Within PW6B95-D3(BJ)//ωB97X-D3(BJ) (ωB97X-V for some structures), the post-reactive complex in the gas-phase abstraction reaction of H atoms with ReF₆ to give ReF₅ and HF (in the S = 1 spin state) (remark: not checked against measurements; strong spin-orbit coupling is left out) is found to have an enthalpy at 298 K relative to the separated reactants of -234.7 kJ/mol.
the pre-reaction complex of the gas-phase reaction SiCl₃(CH₂CH₂CH₃) + Si(OH)(OSiH₃)₃ → SiCl₂(OH)(CH₂CH₂CH₃) + SiCl(OSiH₃)₃ (singlet; second reactant: a molecular model of a lone silanol; surface modeled: silica) was studied in PBE0-D3(BJ)//ωB97X-D3(BJ) (remark: not checked against measurements), where its enthalpy at 298 K relative to the separated reactants equals -25.5 kJ/mol.
Within PBE0-D3(BJ)//ωB97X-D3(BJ) (ωB97X-V for some structures), the entrance-channel complex of the gas-phase RuOF₄ + H₂O → Ru(OH)₂F₄ addition (multiplicity: singlet) (remark: not checked against measurements) is found to have an enthalpy at 298 K relative to the separated reactants of -42.3 kJ/mol.
Within PW6B95-D3(BJ)//ωB97X-D3(BJ), the product complex of the gas-phase ligand exchange WOCl4 + AlH(CH3)2 → WH(O)Cl3 + Al(CH3)2Cl (singlet) (remark: not checked against measurements) is found to have an enthalpy at 298 K relative to the separated reactants of -164.4 kJ/mol.
an intermediate in the gas-phase exchange of ligands between RhF₆ and AlCl₃ to give RhClF₅ and AlCl₂F (quartet, whose only reacting bonds are the old Rh-F and the new Al-F) was studied in PW6B95-D3(BJ)//ωB97X-D3(BJ) (remark: not checked against measurements), where its enthalpy at 298 K relative to the separated reactants equals -231.2 kJ/mol.
the pre-reactive complex for HfCl₄ + cyclo-(NHSiH₂NHSiH₂) → Hf(NHSiH₂NHSiH₂Cl)Cl₃ (gas phase) (singlet; second reactant: a molecular model of a silazane ring of two Si; surface modeled: silicon nitride) was studied in r2SCAN-D4//ωB97X-D3(BJ) (remark: not checked against measurements; a structure keeps a stray imaginary mode), where its enthalpy at 298 K relative to the separated reactants equals -80.8 kJ/mol.
Within PW6B95-D3(BJ)//ωB97X-D3(BJ), the reactant complex of the gas-phase ligand exchange Ti(CH3)2Cp2 + AlH3 → TiH(CH3)Cp2 + AlH2(CH3) (multiplicity: singlet) (remark: not checked against measurements) is found to have an enthalpy at 298 K relative to the separated reactants of -53.6 kJ/mol.
an intermediate of the gas-phase oxidative addition Mo(CH2CHCH2)Cp(CO) + Si2H6 → Mo(CH2CHCH2)(SiH3)2Cp(CO) (S = 0, new bonds formed and old bonds not yet broken) was studied in PBE0-D3(BJ)//ωB97X-D3(BJ) (remark: not checked against measurements), where its enthalpy at 298 K relative to the separated reactants equals -148.7 kJ/mol.
the reactant complex (RC) for Si(CH₃)₃(OCH₃) + Si(OH)₂(OSiH₃)₂ → Si(CH₃)₃(OSi(OH)(OSiH₃)₂) + CH₃OH (gas phase) (singlet; second reactant: a molecular model of a geminal silanol; surface modeled: silica) was studied in r2SCAN-D4//ωB97X-D3(BJ) (remark: not checked against measurements), where its enthalpy at 298 K relative to the separated reactants equals -42.8 kJ/mol.
the product complex of the gas-phase abstraction Ni(tmeda)Cl2 + SiH3 → Ni(tmeda)Cl + SiH3Cl (doublet; tmeda: tetramethylethylenediamine) was studied in PW6B95-D3(BJ)//ωB97X-D3(BJ) (ωB97X-V for some structures) (remark: not checked against measurements), where its enthalpy at 298 K relative to the separated reactants equals -159.3 kJ/mol.
the reactant complex of the gas-phase protolysis In(CH3)3 + CH3OH → In(CH3O)(CH3)2 + CH4 (singlet) was studied in PBE0-D3(BJ)//ωB97X-D3(BJ) (remark: not checked against measurements), where its enthalpy at 298 K relative to the separated reactants equals -41.3 kJ/mol.
an intermediate in the gas-phase exchange of ligands between InCl₃ and AlI₃ to give InCl₂I and AlClI₂ (S = 0, new bonds formed and old bonds not yet broken) was studied in ωB97M-V//ωB97X-D3(BJ) (remark: not checked against measurements), where its enthalpy at 298 K relative to the separated reactants equals -129.3 kJ/mol.